{"compound": "Rb2Pb2O3", "space_group": "I2_13, No. 199", "method": "r2SCAN", "Rb 4p electron count per atom (filled states)": 5.9, "centroid of the occupied Rb 4p PDOS (E_VBM = 0) [eV]": -10.64, "Pb 6s electron count per atom (filled states)": 1.6, "centroid of the occupied Pb 6s PDOS (E_VBM = 0) [eV]": -6.68, "Pb 6p electron count per atom (filled states)": 1.3, "centroid of the occupied Pb 6p PDOS (E_VBM = 0) [eV]": -2.67}
{"compound": "BaSr3Pd8", "space_group": "R3m, No. 160", "method": "r2SCAN", "wavelength at the reflectance minimum [nm]": 670, "reflectance at the local minimum of the reflection spectrum [%]": 51}